First-principles data

Formula  Symmetry  Theory  Remark  Result
Sn3Te4  R-3m  r²SCAN+rVV10  -  bulk modulus 32 GPa
simple cubic BaBiO3  -  r2SCAN  metallic, and in good metals electrons carry most of the heat  bulk over shear modulus 1.88; longitudinal sound speed 5.16 km/s; transverse sound speed 2.87 km/s; mean sound speed 3.20 km/s; Debye temperature 373 K; minimum lattice thermal conductivity 0.93 W/(m K)